{"formula": "HfCrAl6", "sg": "P4/mmm", "xc": "DFT-r2SCAN", "N(EF) including spin-orbit coupling [per eV per atom]": 0.27, "cohesion energy calculated with SO coupling [eV atom⁻¹]": 4.16}
{"formula": "TlOs2O2Cl6", "sg": "C2/m", "xc": "r2SCAN+rVV10", "N(EF) including spin-orbit coupling [per eV per atom]": 0.36}
{"formula": "WCoPt14", "sg": "P4/mmm", "xc": "DFT-r2SCAN", "N(EF) including spin-orbit coupling [per eV per atom]": 0.95, "cohesion energy calculated with SO coupling [eV atom⁻¹]": 5.39}
{"formula": "La5In2Bi2", "sg": "Cmce", "xc": "r2SCAN+rVV10", "N(EF) including spin-orbit coupling [per eV per atom]": 0.72}
{"formula": "Y2IrAl", "sg": "P2_1/m", "xc": "DFT-r2SCAN", "N(EF) including spin-orbit coupling [per eV per atom]": 0.71, "cohesion energy calculated with SO coupling [eV atom⁻¹]": 5.26}
{"formula": "Tl3Cu2Br4Cl2", "sg": "I4/mmm", "xc": "r2SCAN+rVV10", "N(EF) including spin-orbit coupling [per eV per atom]": 0.16}
{"formula": "La3Ir3Ga8", "sg": "Immm", "xc": "DFT-r2SCAN", "N(EF) including spin-orbit coupling [per eV per atom]": 0.53}
{"formula": "RbAgPb2Cl7", "sg": "I-4m2", "xc": "r2SCAN+rVV10", "N(EF) including spin-orbit coupling [per eV per atom]": 0.31}
{"formula": "Cu2HgSnS4", "sg": "Pmn2_1", "xc": "DFT-r2SCAN", "N(EF) including spin-orbit coupling [per eV per atom]": 0.002}
{"formula": "HfZrCS", "sg": "P-3m1", "xc": "DFT-r2SCAN", "N(EF) including spin-orbit coupling [per eV per atom]": 0.16, "cohesion energy calculated with SO coupling [eV atom⁻¹]": 7.06}
{"formula": "V8Pt", "sg": "I4/mmm", "xc": "DFT-r2SCAN", "N(EF) including spin-orbit coupling [per eV per atom]": 0.99, "cohesion energy calculated with SO coupling [eV atom⁻¹]": 4.92}
{"formula": "La2Ru2Ir3B4", "sg": "Fmmm", "xc": "DFT-r2SCAN", "N(EF) including spin-orbit coupling [per eV per atom]": 0.57, "cohesion energy calculated with SO coupling [eV atom⁻¹]": 6.52}
{"formula": "BaIrZnIn", "sg": "R3m", "xc": "DFT-r2SCAN", "N(EF) including spin-orbit coupling [per eV per atom]": 0.70}
{"formula": "ThBiSb", "sg": "P4/nmm", "xc": "r2SCAN+rVV10", "N(EF) including spin-orbit coupling [per eV per atom]": 0.30}
{"formula": "Y6Pt2Te3Se", "sg": "C2/m", "xc": "r2SCAN+rVV10", "N(EF) including spin-orbit coupling [per eV per atom]": 0.40}
{"formula": "ZrTeSeS", "sg": "P21/m", "xc": "r2SCAN+rVV10", "N(EF) including spin-orbit coupling [per eV per atom]": 0.05}
{"formula": "ScTa3Fe8", "sg": "R3m", "xc": "DFT-r2SCAN", "N(EF) including spin-orbit coupling [per eV per atom]": 0.78, "cohesion energy calculated with SO coupling [eV atom⁻¹]": 5.39}
{"formula": "CaAuAs", "sg": "P63/mmc", "xc": "DFT-r2SCAN", "N(EF) including spin-orbit coupling [per eV per atom]": 0.03}
{"formula": "Pd7SnBi2As2", "sg": "I4/mmm", "xc": "DFT-r2SCAN", "N(EF) including spin-orbit coupling [per eV per atom]": 0.27}
{"formula": "Ce3PdPt2Sn3", "sg": "P-62m", "xc": "DFT-r2SCAN", "N(EF) including spin-orbit coupling [per eV per atom]": 0.51}
{"formula": "Y5Au", "sg": "C2/m", "xc": "DFT-r2SCAN", "N(EF) including spin-orbit coupling [per eV per atom]": 0.92}
{"formula": "TaFe2Ni", "sg": "P4/mmm", "xc": "DFT-r2SCAN", "N(EF) including spin-orbit coupling [per eV per atom]": 0.49, "cohesion energy calculated with SO coupling [eV atom⁻¹]": 5.36}
{"formula": "Mn7SnN2", "sg": "P4/mmm", "xc": "DFT-r2SCAN", "N(EF) including spin-orbit coupling [per eV per atom]": 0.50}
{"formula": "Al2PuAmO6", "sg": "Cm", "xc": "DFT-r2SCAN", "N(EF) including spin-orbit coupling [per eV per atom]": 0.44}